First-principles data

When CaNiGe<sub>3</sub>(211) (space group No. 223) (NM calculation) is calculated with DFT (r2SCAN), the work function φ is 3.87 eV.

When YNi<sub>2</sub>Zn<sub>3</sub>(20-21) (space group No. 191) (NM calculation) is calculated with DFT (r2SCAN), the surface formation energy is 1.53 J/m².

We ran DFT (r2SCAN) on Ca<sub>4</sub>SiTe<sub>2</sub> (space group No. 122) and found that its formation energy per atom is -1.27 eV per atom.

We ran RPBE on Fe<sub>2</sub>Ga<sub>5</sub>Si(111) (space group No. 58) (slab: large) and found that its hydrogen adsorption energy calculated with the RPBE functional is -0.32 eV, its sulfur adsorption energy calculated with the RPBE functional is -1.38 eV and its RPBE adsorption energy difference E<sub>ads</sub>(H) − E<sub>ads</sub>(S) is 1.06 eV.

We ran DFT (r2SCAN) on Co<sub>2</sub>Pt<sub>3</sub>Ge<sub>3</sub> (space group No. 55) and found that its maximum local magnetic moment is 1.76 μB, its μ<sub>0M</sub> is 0.00 T, its unsigned degree of spin polarisation at E<sub>F</sub> is 0.00 % and its energy advantage of parallel spin alignment over the best alternative arrangement is -30 meV per magnetic atom.

We ran DFT (r2SCAN) on Ca<sub>3</sub>Ni<sub>2</sub>GeSi<sub>3</sub>O<sub>15</sub> (space group No. 2) and found that its mean atomic volume is 10.7 Å³/atom.

We ran r2SCAN+rVV10 on Ba<sub>2</sub>Ir<sub>3</sub>Ge<sub>3</sub> (space group No. 193) and found that its magnetic moment is 0.00 μ_B/atom.

We ran r2SCAN+D4 on Nb<sub>2</sub>S (space group No. 129) and found that its shear modulus is 57 GPa and its tensile modulus is 142 GPa.

We ran hybrid DFT (HSE06) on La2AlP3 (space group Pnma) and found that its magnetic moment is 0.00 μ_B/atom.

We ran r2SCAN+D4 on HfTe (space group P4/nmm) and found that its mass per unit volume is 10.08 g/cm^3, its energy relative to competing phases is 19 meV per atom and its density of states at the Fermi level is 0.54 per eV per atom.

We ran r2SCAN+rVV10 on LuAgTe<sub>2</sub> (space group No. 113) and found that its mass per unit volume is 7.91 g/cm^3, its energy relative to competing phases is 4 meV per atom and its energy of cohesion is 4.16 eV per atom. In the lab, LuAgTe2 (trigonal, CuScS2 type, P3m1) shows a density of 8.06 g/cm³ (X-ray).

We ran DFT (r2SCAN) on Ba<sub>3</sub>PtO<sub>4</sub> (space group No. 139) and found that its mean atomic volume is 18.2 Å³/atom.